DFT results

1. amorphous SiO2 slab with an areal density of 4.1 OH per nm², etch step (*O)SiF3 + HF(g) + HF(g) → *OH + HF(g) + SiF4(g) (HF breaking the last Si-O back bond, with a second HF as the proton's relay; once the site has reacted with 2 HF), initial first coordination shell of one Si: F at 1.57, 1.57, 1.57 Å and O at 1.59 Å, in-plane cell area 1.45 nm²: transition-state theory on ωB97M-V//r2SCAN+rVV10 (remark: r2SCAN+rVV10 missed its lab check on barriers; a higher saddle may lie on the way; a lower path may exist; one patch of a glass that a learned potential made; one site of one small amorphous model; the surface is metastable, as it has a lower form) lg(k/s⁻¹) at 25 °C, reactant already adsorbed -10.0, lg(k/s⁻¹) at 250 °C, reactant already adsorbed -0.7, lg(k/s⁻¹) at 600 °C, reactant already adsorbed 4.1
2. stepped silicon (001)-(2×1) surface, rebonded SB edge structure, all other surface sites capped by H, reaction P(SiH3)3(g) → P(SiH3)2* + SiH3* (dissociative adsorption) at two neighbouring rebonded atoms at a step's foot (bare Si and bare Si), 4.73 nm² supercell: transition-state theory on RPBE//r2SCAN+rVV10 (remark: r2SCAN+rVV10 missed its lab check on barriers) common logarithm of the rate constant in s⁻¹ for the adsorbed reactant to cross the barrier at 400 °C 11.9, common logarithm of the rate constant in s⁻¹ for the adsorbed reactant to cross the barrier at 600 °C 12.0, common logarithm of the rate constant in s⁻¹ for the adsorbed reactant to cross the barrier at 800 °C 12.1, common logarithm of the rate constant in s⁻¹ for the adsorbed reactant to cross the barrier at 1000 °C 12.2
3. clean Si(001)-2×1, with one Ge atom in the nearest like top site that isn't bonded to the site, reaction AsH3(g) → AsH2* + H* (dissociative adsorption) at the two atoms of one dimer (bare Si and bare Si), 2.36 nm² cell: transition-state theory on r2SCAN+rVV10 (remark: this method missed its lab check on barriers) common logarithm of the rate constant in s⁻¹ for the adsorbed reactant to cross the barrier at 1000 °C 10.6